{"compound": "BiN6Nb2", "space_group": "C2/m", "method": "r²SCAN", "d_avg (N site to first-shell neighbours) [Å]": 2.070}
{"compound": "Al3As3B5N5", "space_group": "P3m1", "method": "r²SCAN", "remark": "doubtful: the result may have an error that comes from the set-up or the analysis", "d_avg (N site to first-shell neighbours) [Å]": 1.770}